Simulation summary

| compound | space group | system | functional | remark | heat of formation [eV/atom] |
|---|---|---|---|---|---|
| C<sub>10</sub>H<sub>8</sub>Br<sub>2</sub>Cl<sub>2</sub>Bi<sub>2</sub>Pt | P-1 | - | rVV10 | - | 0.05 |
| Pb<sub>2</sub>SnHf<sub>3</sub>O<sub>9</sub> | P4/mmm | - | r2SCAN+rVV10 | doubtful: it includes the strain energy of another functional's geometry | -2.82 |
| Y<sub>8</sub>GaSb<sub>3</sub>Te<sub>4</sub> | R-3m | - | r2SCAN | - | -1.46 |
| LuTi<sub>2</sub>Ir<sub>2</sub> | I4/mmm | - | PBEsol | - | -0.75 |
| PtZn | Pmmn | - | PBEsol | - | -0.41 |
| BeMg<sub>3</sub>SeTe<sub>3</sub> | Amm2 | - | r2SCAN | - | -0.98 |
| Hf<sub>2</sub>Ti<sub>4</sub>AuSb | Pm | - | AM05 | doubtful: it includes the strain energy of another functional's geometry | -0.38 |
| AgGe2Te3 | C2/c | - | PBEsol | - | -0.08 |
| LuGaAl<sub>2</sub>O<sub>6</sub> | P4/mmm | - | r2SCAN | - | -2.53 |
| TlCuTiS3 | P21/m | - | r2SCAN | - | -1.01 |
| Ag<sub>2</sub>ZnGeSe<sub>2</sub>Te<sub>2</sub> | P1 | - | r2SCAN | doubtful: it includes the strain energy of another functional's geometry | -0.20 |
| PdPtNiTe<sub>6</sub> | P312 | - | HSE06 | doubtful: it includes the strain energy of another functional's geometry | -0.39 |
| CaBi<sub>2</sub>S<sub>4</sub> | R-3m | - | rev-vdW-DF2 | - | -1.00 |
| Rb<sub>2</sub>LiSbF<sub>6</sub> | Fm-3m | - | r2SCAN | - | -2.80 |
| YCo<sub>2</sub>B<sub>2</sub> | Fddd | - | r2SCAN | - | -0.49 |
| YSc<sub>3</sub>Sb<sub>3</sub>Te | Immm | Immm-ordered, unlike-pair fraction 42% | r2SCAN | - | -1.26 |